DFT results

We ran r²SCAN+rVV10 on YNiAl5 intermetallic (P4/mmm) and found that its heat of formation is -0.5 eV atom⁻¹. We ran PBEsol on ordered MgTe0.25Se0.75 (P6_3mc) and found that its heat of formation is -1.1 eV atom⁻¹. We ran PBEsol on Mg3BeSTe3 (R3m) and found that its heat of formation is -0.8 eV atom⁻¹. When Ag2CdGeO4 (I-4) is calculated with BLYP (remark: doubtful: it includes the strain energy of another functional's geometry), the heat of formation is -1.0 eV atom⁻¹. When Rb2Zn2OSe2 (C2/m) is calculated with r2SCAN, the heat of formation is -1.3 eV atom⁻¹. We ran r2SCAN on SrZrPd2 intermetallic (P4/mmm) and found that its heat of formation is -0.6 eV atom⁻¹. We ran optB86b-vdW on BaSrPdZn intermetallic (R3m) and found that its heat of formation is -0.4 eV atom⁻¹. We ran WC on strontium magnesium arsenide (Sr2MgAs2) (Cmc2_1) and found that its heat of formation is -1.2 eV atom⁻¹. We ran RPA@r²SCAN on VCr2SiC4 (P3m1) and found that its heat of formation is 0.3 eV atom⁻¹. When sodium thallium sulfide (NaTlS) (P3m1) is calculated with MACE-MPA-0 (machine-learned potential), the heat of formation is -0.7 eV atom⁻¹. We ran PBEsol on magnesium silver telluride (MgAg2Te2) (P-3m1) and found that its heat of formation is -0.3 eV atom⁻¹. When titanium iridium silicide (Ti2IrSi5) (C222) is calculated with rSCAN, the heat of formation is -0.5 eV atom⁻¹. We ran rev-vdW-DF2 on bismuth indium lanthanum telluride (BiIn2LaTe6) (Cm) (remark: doubtful: it includes the strain energy of another functional's geometry) and found that its heat of formation is -0.5 eV atom⁻¹. We ran vdW-DF-cx on lanthanum yttrium vanadium oxide (LaYV2O8) (I-4m2) (remark: doubtful: it includes the strain energy of another functional's geometry) and found that its heat of formation is -3.2 eV atom⁻¹. When Ba2Ni3 intermetallic (P-3m1) is calculated with RPA@r²SCAN, the heat of formation is 0.0 eV atom⁻¹. When copper arsenide (Cu5As) (Cmmm) is calculated with LDA (remark: doubtful: it includes the strain energy of another functional's geometry), the heat of formation is 0.0 eV atom⁻¹.